First-principles data

At the r2SCAN+rVV10 level, wurtzite GaN alloyed with Sc at 41.7% of the cation sites (fully relaxed, single Ga28Sc20N48 SQS) shows an average effective coordination number of Ga of 4.0, a mean Ga bond length of 1.965 Å, an average effective coordination number of Sc of 4.0, a mean Sc bond length of 2.078 Å, an average effective coordination number of N of 3.9 and a mean N bond length of 2.004 Å. At the B2GP-PLYP-D3(BJ)//ωB97X-D3(BJ) level, the electron-attachment-induced fragmentation of vapor-phase TiF4 into TiF3⁻ and neutral F (remark: not checked against measurements) shows a thermodynamic threshold (T = 0 K) of 4.79 eV. At the optB86b-vdW on r2SCAN geometries level, Au migration by the interstitial mechanism in NiSi (space group Pnma) (axes b < a < c) (remark: not checked against measurements) shows a diffusion barrier along [010] of 2.32 eV, an activation energy for migration within the (100) plane of 2.49 eV, a barrier to long-range 3D migration of 2.60 eV and a transition-state solution energy of Au, highest saddle, vs. elemental bulk Au of 4.49 eV. According to HSE06, interstitial O in amorphous Ga-Zn oxide (Ga:Zn = 2:1) (at a site where it rests at charge 0 as a peroxide ion, with O bonded to Zn at 1.94 Å, Ga at 2.20 Å, and O bonded to Ga at 1.90 Å, Zn at 2.00 Å) (remark: a learned potential made the glass; not checked against measurements, and a related check on crystals missed; a single hole may be bound too weakly; one site in one model) has an acceptor level (−/0) below Ec of 0.83 eV, a double acceptor level (2−/−) below Ec of 1.72 eV, an acceptor level (−/0) above Ev of 2.44 eV and a double acceptor level (2−/−) above Ev of 1.55 eV. According to harmonic transition-state theory on rev-vdW-DF2, the reaction AlH2(acac)* → AlH(acac)* + H* on Al-terminated θ-CuAl2(001) (acac: acetylacetonate) (remark: this method missed its lab check on barriers; the surface itself rearranges) has a decadic logarithm of the forward rate coefficient in s⁻¹ at 200 °C of 5.9, a decadic logarithm of the forward rate coefficient in s⁻¹ at 300 °C of 7.1, a decadic logarithm of the forward rate coefficient in s⁻¹ at 400 °C of 8.1 and a log10(k_rev/s⁻¹) at 300 °C, per site at unit coverages of 7.8. At the TASK on r2SCAN geometries level, the (111) intrinsic stacking fault in cubic InAs (space group No. 216) (2% in-plane biaxial tension (strain), periodic images 49 Å apart) (remark: not checked against measurements) shows a calculated energy gap Eg of the pristine crystal (no fault) of 0.408 eV. At the rev-vdW-DF2 level, a MoSSe monolayer stacked on a WSe2 monolayer in the AbA BaB configuration with its S-Mo-Se planes running upward (sites labeled bottom to top, uppercase for anions and lowercase for cations, strained to the same lattice parameter) (remark: not checked against measurements) shows a valence-band maximum (VBM) vs. vacuum above the slab of -4.689 eV and a vacuum-aligned CBM (top-side vacuum reference) of -4.015 eV. According to HSE06-D3//r2SCAN+rVV10, C2H4* on rutile TiO2(110) fluorinated with 5.2 on-top and 5.2 bridging F per nm² (molecularly adsorbed at 0.87 per nm²) (remark: not checked against measurements; depends on the slab's thickness; the surface is metastable, as it has a lower form) has a ΔE_ads (negative means binding) of -0.29 eV.